Calculated properties

r²SCAN+rVV10 gives Fm-3m HoS(100) grown on Pm-3m NdZn(100) a work of separation W_sep of 1.42 J m-2, a shortest interatomic distance across the interface of 2.48 angstrom and a ΔΦ (film relative to the substrate) of -1.80 eV.
r²SCAN+rVV10 gives Al3Sc(111) on Al-ended Ti2AlC(0001) (211 MAX structure) a work of separation W_sep of 2.30 J m-2, a work of adhesion W_ad (at most 2γ_metal) of 2.30 J m-2, an angle of contact of 57.8 degrees and a metal–substrate distance of 2.39 angstrom.
r²SCAN+rVV10 predicts that Pnma Bi2S3(100) on Pnma GdGaO3(001) has a work of separation W_sep of 0.821 J m-2, a shortest interatomic distance across the interface of 2.44 angstrom and an interfacial dipole energy of -0.0713 eV.
r²SCAN+rVV10 predicts that I4_1/amd TiO2(101) grown on P-6m2 GaSe(0001) has a work of separation W_sep of 0.262 J m-2, a shortest interatomic distance across the interface of 3.05 angstrom and an interfacial dipole energy of 0.0720 eV.
r²SCAN+rVV10 gives Fm-3m YH2(111) grown on C2/c Ta2O5(100) (remark: this method failed a lab check: work of separation) a work of separation W_sep of 1.28 J m-2.
r²SCAN+rVV10 predicts that Fm-3m TiN(100) grown on P4_2/mnm MgSb2O6(001) (remark: this method failed a lab check: work of separation) has a work of separation W_sep of 3.44 J m-2.
r²SCAN+rVV10 predicts that I4mm BaSrTi2O6(110) [perovskite (100)] grown on F-43m GaAs(100), coincidence cell 2 has a work of separation W_sep of 1.33 J m-2, a shortest interatomic distance across the interface of 1.87 angstrom and an interfacial dipole energy of -0.257 eV.
r²SCAN+rVV10 gives Fm-3m Au(111) grown on Fm-3m HfB12(111) a work of separation W_sep of 2.84 J m-2, a shortest interatomic distance across the interface of 2.16 angstrom and a ΔΦ (film relative to the substrate) of -0.105 eV.
r²SCAN+rVV10 gives a Bi(0001) coating on W-terminated tungsten carbide-type WC(0001) a work of separation W_sep of 1.46 J m-2, an angle of contact of 0 degrees and a metal–substrate distance of 2.64 angstrom.
r²SCAN+rVV10 gives Pnnm InS(101) grown on I-42d AgAlSe2(103) a work of separation W_sep of 0.506 J m-2, a shortest interatomic distance across the interface of 2.25 angstrom and an interfacial dipole energy of -1.12 eV.
r²SCAN+rVV10 gives I4/mmm MoSi2(110) grown on Fm-3m Cu(111), coincidence cell 3 a work of separation W_sep of 3.25 J m-2, a shortest interatomic distance across the interface of 2.32 angstrom and a ΔΦ (film relative to the substrate) of -0.749 eV.
r²SCAN+rVV10 predicts that P31c Si3N4(10-10) grown on P2_1/c Ba3P14(010), coincidence cell 2 has a work of separation W_sep of 1.19 J m-2, a shortest interatomic distance across the interface of 1.72 angstrom and an interfacial dipole energy of 0.147 eV.
r²SCAN+rVV10 gives Fm-3m Co2MnSi(110) grown on Pnma CaSnO3(100) (remark: this method failed a lab check: work of separation) a work of separation W_sep of 1.84 J m-2.
r²SCAN+rVV10 predicts that I-4 Ti3Ge(110) grown on C2/c Ta6S(001) has a work of separation W_sep of 4.58 J m-2, a shortest interatomic distance across the interface of 2.53 angstrom and a ΔΦ (film relative to the substrate) of 0.00351 eV.
r²SCAN+rVV10 gives F-43m InSb(110) grown on Pnma GeS(001) a work of separation W_sep of 0.294 J m-2, a shortest interatomic distance across the interface of 2.68 angstrom and an interfacial dipole energy of -0.00968 eV.
r²SCAN+rVV10 gives Fm-3m Pd(110) grown on P4/nmm WO3(001), coincidence cell 2 (remark: this method failed a lab check: work of separation) a work of separation W_sep of 0.815 J m-2.